{"compound": "S2Se4Sn3", "system": "substitutional Bi on the Sn site (BiSn) (next to 3 S and 3 Se) in a sheet, 1 out of 9", "method": "HSE06", "ionization potential (IP) [eV]": 6.5}
{"compound": "Sc2SeTe2", "space_group": "R-3m", "system": "2D sheet, 1 ML", "method": "LDA", "ionization potential (IP) [eV]": 5.3}
{"compound": "(100) CGe2Si2Sn surface", "space_group": "Imm2", "system": "slab thickness = 3.8 Å", "method": "LDA", "ionization potential (IP) [eV]": 5.1}
{"compound": "Hf4PtS8Se2", "space_group": "Cm", "system": "2D sheet, thickness of 2 layers", "method": "PBE+D3(BJ)", "remark": "doubtful", "ionization potential (IP) [eV]": 5.8}